{"compound": "SrAg2SiTe4", "space_group": "I222", "method": "SOGGA", "V/N [Å^3/atom]": 29}